{"formula": "Cu2ZnAl2", "sg": "Pmmn", "xc": "PBEsol", "lowest optical-branch frequency at the BZ center (negative for an imaginary mode) [cm-1]": 75.41}
{"formula": "PtCu4Ga", "sg": "P-3m1", "xc": "PBEsol", "lowest optical-branch frequency at the BZ center (negative for an imaginary mode) [cm-1]": 66.91}